Computed values

[rev-vdW-DF2] Q³ α-cristobalite SiO2(101) surface (4.9 SiOH nm⁻²), band of the Si-O stretch of OH bonded to Ru and Si (mixed with the bend of CH bonded to two C and Ru; one mode per cell) at the reacting site after the step O-H* + RuCp2 → O-Ru(C5H5)* + CpH, 1.6 nm² cell (remark: not checked against measurements; the product may have lower forms): surface-normal component of the infrared intensity per cell = 16 km/mol
[rev-vdW-DF2] silicon (001) (clean, 2x1 reconstruction), band of the wag of GeH2 bonded to Ge (mixed with the rock of GeH2 bonded to Ge; the lower in wavenumber of 2 such; one mode per cell) at the reacting site after the step Ge2H6(g) → Ge2H5* + H* (at the two atoms of one dimer (bare Ge and bare Ge)), 2.4 nm² cell (remark: not checked against measurements; the product may have lower forms): surface-normal component of the infrared intensity per cell = 14 km/mol
[rev-vdW-DF2] hydroxylated α-Al2O3(0001), with 15.3 bridging OH per nm², band of the C-C stretch of CH bonded to two C and Ru (mixed with the bend of CH bonded to two C and Ru; C-C stretch of CH2 bonded to two C; the higher in wavenumber of 2 such; one mode per cell) at the reacting site after the step O-H* + Ru(EtCp)2 → O-Ru(EtCp)* + EtCpH, 1.4 nm² cell (remark: not checked against measurements; the product may have lower forms): surface-normal component of the infrared intensity per cell = 0.0 km/mol
[DFT-PBEsol] bare Ge(100), with buckled dimers (p(2×2)), band of the skeletal bend at N bonded to two C, Ge and Hf (mixed with the skeletal bend at Ge bonded to three Ge and N; rock of CH3 bonded to C; the highest in wavenumber of 3 such; one mode per cell) at the reacting site after the step Hf(NEtMe)4 → Hf(NEtMe)3* + NEtMe*, 1.3 nm² cell (remark: not checked against measurements; another conformer than in r2SCAN+rVV10; the product may have lower forms): surface-normal component of the infrared intensity per cell = 0.1 km/mol